tetragonal CdLi2SiTe4 (space group I-42m), [001] axis strained by -2.25%, remaining dimensions unchanged
functional: HSE06 hybrid DFT
average distance from each atom to its closest neighbor: 2.601 Å
d_min(Li–first shell): 2.692 Å
d_max from Li to its first coordination shell: 2.692 Å